Simulation summary

Within DFT (r2SCAN), Fe5Si2S (I4/mmm) (remark: the magnetic order is undecided) is found to have a largest atomic moment of 2.84 μB, a magnetisation of 1.03 T, a size of the spin polarisation at Fermi level of 0.00 % and a lead of parallel spins over the best other order of 0.0 meV per magnetic atom.
Within r2SCAN+rVV10, CaCd11Al12As12S12 (R3m) is found to have a density of 4.32 g/cm³ and a cohesive energy of 3.59 eV/atom.
Within DFT-PBEsol, a (10-12)-oriented surface of Mn2GeC (P6_3/mmc) is found to have a surface energy of 1.85 J/m².
Within DFT (r2SCAN), the (11-20) surface of Cr2Zn (P-3m1) is found to have a surface energy of 1.60 J/m².